Computed values

β-Si<sub>3</sub>N<sub>4</sub>, pair made of B replacing Si and Al replacing Si, charge -1, spin 1/2, about Cs symmetry, nucleus: Si with 4 N at 1.73 to 1.76 Å, 3.22 Å from the atom with the most spin, mean of 2 alike / r2SCAN on HSE06 geometries (remark: the isotropic part lacks core polarization) / ²⁹Si isotropic hyperfine coupling constant 4.28 MHz / silicon-29 dipolar hyperfine coupling constant (A∥ − A<sub>iso</sub>)/2 -0.60 MHz
3C-SiC (space group F-43m), Ru on Si's site, 3C polytype, charge +1, spin 1/2, about D2d symmetry, nucleus: Si with 4 C at 1.88 to 1.89 Å, 6.17 Å from the atom with the most spin, mean of 4 alike / PBEsol on HSE06 geometries (remark: the isotropic part lacks core polarization) / ²⁹Si isotropic hyperfine coupling constant -1.78 MHz / silicon-29 dipolar hyperfine coupling constant (A∥ − A<sub>iso</sub>)/2 -0.47 MHz
diamond cubic Si, pair made of a substitutional Te atom and a substitutional Bi atom, charge 0, spin 1/2, about C3v symmetry, nucleus: Si with 4 Si at 2.34 to 2.36 Å, 5.74 Å from the atom with the most spin, mean of 3 alike / PBEsol on HSE06 geometries (remark: probably depends on the cell's size; the isotropic part lacks core polarization) / ²⁹Si isotropic hyperfine coupling constant -22.4 MHz / silicon-29 dipolar hyperfine coupling constant (A∥ − A<sub>iso</sub>)/2 -0.34 MHz
θ-Al<sub>2</sub>O<sub>3</sub> (space group C2/m), pair made of Si replacing Al and Mg replacing Al, charge -1, spin 1/2, on the Al site with 4 O at a mean 1.77 Å and the Al site with 6 O at a mean 1.93 Å, about C1 symmetry, nucleus: Si with 4 O at 1.68 to 1.77 Å, part of the defect and with the most spin / PBEsol on HSE06 geometries (remark: this charge is never the stable one; the isotropic part lacks core polarization) / ²⁹Si isotropic hyperfine coupling constant -630 MHz / silicon-29 dipolar hyperfine coupling constant (A∥ − A<sub>iso</sub>)/2 -30.6 MHz
β-Ga<sub>2</sub>O<sub>3</sub>, pair made of Ti replacing Ga and Si replacing Ga, charge +1, spin 1/2, on the Ga site with 4 O at a mean 1.84 Å and the Ga site with 6 O at a mean 2.00 Å, about Cs symmetry, nucleus: Si with 4 O at 1.64 to 1.65 Å, part of the defect, 3.31 Å from the atom with the most spin / hybrid DFT (HSE06) (remark: the isotropic part lacks core polarization) / ²⁹Si isotropic hyperfine coupling constant -0.38 MHz / silicon-29 dipolar hyperfine coupling constant (A∥ − A<sub>iso</sub>)/2 -0.40 MHz
cubic Y<sub>2</sub>O<sub>3</sub>, pair made of Si replacing Y and Si replacing Y, charge +1, spin 1/2, on the Y site with 6 O at a mean 2.28 Å and the Y site with 6 O at a mean 2.28 Å, about C1 symmetry, nucleus: Si with 4 O at 1.66 to 1.69 Å, part of the defect, 3.78 Å from the atom with the most spin / DD-PBE0 on HSE06 geometries (remark: this charge is never the stable one; the isotropic part lacks core polarization) / ²⁹Si isotropic hyperfine coupling constant -22.8 MHz / silicon-29 dipolar hyperfine coupling constant (A∥ − A<sub>iso</sub>)/2 -0.77 MHz
tetragonal HfSiO<sub>4</sub> (space group I4<sub>1</sub>/amd), Co replacing Hf, charge +1, spin 3, about C1 symmetry, nucleus: Si with 4 O at 1.59 to 1.67 Å, 3.34 Å from the atom with the most spin / DD-PBE0 on HSE06 geometries (remark: a lower, rearranged state exists; the ground state is unsure; the isotropic part lacks core polarization) / ²⁹Si isotropic hyperfine coupling constant 4.88 MHz / silicon-29 dipolar hyperfine coupling constant (A∥ − A<sub>iso</sub>)/2 -0.26 MHz
alpha-quartz SiO<sub>2</sub> (space group P3<sub>2</sub>21), pair made of an interstitial K atom and Mg replacing Si, charge 0, spin 1/2, about C1 symmetry, nucleus: Si with 4 O at 1.60 to 1.63 Å, 1.63 Å from the atom with the most spin / hybrid DFT (HSE06) (remark: HSE06, which gave the structure, may spread the hole too far; the isotropic part lacks core polarization) / ²⁹Si isotropic hyperfine coupling constant 25.2 MHz / silicon-29 dipolar hyperfine coupling constant (A∥ − A<sub>iso</sub>)/2 -0.99 MHz
zinc-blende Si<sub>0.5</sub>Ge<sub>0.5</sub>, Au replacing Si, an ordered alloy, charge 0, spin 1/2, about Cs symmetry, nucleus: Si with 4 Ge at 2.39 to 2.40 Å, 4.64 Å from the atom with the most spin, mean of 2 alike / r2SCAN on HSE06 geometries (remark: not the lowest state that a search found; the ground state is unsure; sensitive to the k-mesh; rough, as it's sensitive to the k-mesh; the isotropic part lacks core polarization) / ²⁹Si isotropic hyperfine coupling constant -17.0 MHz / silicon-29 dipolar hyperfine coupling constant (A∥ − A<sub>iso</sub>)/2 -3.10 MHz
cubic C (space group Fd-3m), Si-vacancy complex, charge -1, spin 1/2, about C2h symmetry, nucleus: Si with 6 C at 1.95 to 1.98 Å, part of the defect, 1.98 Å from the atom with the most spin / r2SCAN on HSE06 geometries (remark: the isotropic part lacks core polarization) / ²⁹Si isotropic hyperfine coupling constant 68.3 MHz / silicon-29 dipolar hyperfine coupling constant (A∥ − A<sub>iso</sub>)/2 -2.44 MHz
orthorhombic Si<sub>2</sub>N<sub>2</sub>O (space group Cmc2<sub>1</sub>), Mn replacing Si, charge +1, spin 1, about C1 symmetry, nucleus: Si with 1 O at 1.61 Å and 3 N at 1.71 to 1.76 Å, 3.0 Å from the atom with the most spin, mean of 2 alike / PBEsol on HSE06 geometries (remark: the isotropic part lacks core polarization) / ²⁹Si isotropic hyperfine coupling constant -9.14 MHz / silicon-29 dipolar hyperfine coupling constant (A∥ − A<sub>iso</sub>)/2 -1.16 MHz
tetragonal ZrSiO<sub>4</sub> (space group I4<sub>1</sub>/amd), pair made of N replacing O and N replacing O, charge +1, spin 1/2, about C1 symmetry, nucleus: Si with 3 O at 1.62 Å and 1 N at 1.77 Å, 2.57 Å from the atom with the most spin / r2SCAN on HSE06 geometries (remark: a lower, rearranged state exists; the isotropic part lacks core polarization) / ²⁹Si isotropic hyperfine coupling constant -67.3 MHz / silicon-29 dipolar hyperfine coupling constant (A∥ − A<sub>iso</sub>)/2 -6.76 MHz